Simulation summary

r2SCAN+rVV10 gives a substitutional Ni impurity at the Au site (NiAu) in Mg2AuSn (P4/mmm, No. 123) (on 1 of 8 sublattice sites) (remark: doubtful) an average DOS within approximately ±0.4 eV of the Fermi level of 0.308 states/eV per atom.
r2SCAN meta-GGA predicts that the (0001) surface of NbW2 (P-3m1) (11.0 Å film) has a computed E_g of 0.0 eV.
DFT (PBEsol) predicts that a substitutional Pd impurity at the Pt site (PdPt) in La6Ir2PtNi (R3, No. 146) (on 1 of 4 sublattice sites) has an energy of substitution of 0.7 eV.
r2SCAN meta-GGA predicts that a substitutional Cr impurity at the Ni site (CrNi) (4-fold site) in Ni3S4 (I41/amd, No. 141) (on 1 of 12 sublattice sites) has an average DOS within approximately ±0.4 eV of the Fermi level of 0.588 states/eV per atom.